crystal & space group & case & method & remark & formation energy from the elements [eV per atom] \\
\hline
YVNi2Sn2 & R3m & - & LAK & doubtful: it includes the strain energy of another functional's geometry & -0.29 \\
Cs3NaS4 & Immm & - & MS2 & doubtful: it includes the strain energy of another functional's geometry & -1.03 \\
Br₂ClRb₃ & P-3m1 & - & MACE-MPA-0+D3(BJ) (machine-learned potential) & - & -2.06 \\
CaO₆SnTi₂ & P4mm & - & PBEsol & - & -2.77 \\
HfP₄Zr₃ & P-3m1 & P-3m1-ordered, unlike-pair fraction 5% & PBEsol & - & -1.46 \\
YRu3AlSn & P6/mmm & - & optPBE-vdW & - & -0.23 \\
AlCuF₆ & P3 & - & SevenNet-l3i5 (machine-learned potential) & - & -2.45 \\
LuSi₂Y & Amm2 & - & MS-B86bl & doubtful: it includes the strain energy of another functional's geometry & -0.80 \\
La4CoBi2 & I4/mmm & - & PBEsol & - & -0.68 \\
CuInSbS4 & Imma & - & HSE06 & - & -0.38 \\
Se₄TaTi & C2/m & - & rev-vdW-DF2 & - & -0.98 \\
AuCu₃Te₂ & I4₁32 & - & SevenNet-0 (machine-learned potential) & - & 0.03 \\
full-Heusler MnRu₂Sb & - & - & HSE06 & - & -0.39 \\
As₂Cu₂Hf₂PbSi & P-4m2 & - & mBEEF & - & -0.33 \\
AlC₂Hf₄Se & P-6m2 & - & GAM & - & -0.44 \\
C₂SiSn & Pmm2 & - & r2SCAN & - & 0.75 \\